Calculated properties

α-cristobalite SiO2(101) with 4.9 single silanols per nm², C atom (in C4H12NSi; bonded to 3 H and C; one of 3 alike) of the adsorbed product of the step O-H* + SiH2(NHtBu)2 → O-SiH2(NHtBu)* + tBuNH2, coverage 0.61 per nm² | r²SCAN ΔSCF on r²SCAN+rVV10 geometries (remark: its lab check passed, but had no case like this; the product may have lower forms) | E_B(C 1s) (adsorbate-free surface E_vac = 0, calibrated to one experimental line): 290.29 eV
amorphous HfO2 with 6.7 OH groups/nm², C atom (bonded to H, C and N; 0.5 Å below the adsorbate-free surface's top heavy atom) of intact adsorbed imidazole, adsorbed at an areal density of 0.84/nm² | r²SCAN ΔSCF on r²SCAN+rVV10 geometries (remark: its lab check passed, but had no case like this; one small patch, and a learned potential made the glass) | E_B(C 1s) (adsorbate-free surface E_vac = 0, calibrated to one experimental line): 290.54 eV
bare Ru(0001), C atom (in C6H5S; bonded to H and 2 C, and to Ru of the surface; C-C 1.43 to 1.44 Å, C-surface Ru 2.55 Å; one of 2 alike) of reacted PhSH (split into C6H5S (on Ru) and H (on Ru)), coverage 0.99 per nm² | PBEsol ΔSCF on r²SCAN+rVV10 geometries (remark: its lab check passed, but had no case like this; other products may be lower) | C 1s core-level binding energy relative to E_F (calibrated against one experimental peak): 284.59 eV